Computed values

Formula & Symmetry & Case & Method & Result \\
\hline
GeSeSnTe & - & 2D sheet & rev-vdW-DF2 & E_form -0.16 eV atom⁻¹ \\
Mg6O7Zn & R-3m & - & DFT-r2SCAN & volume 9.4 Å³/atom \\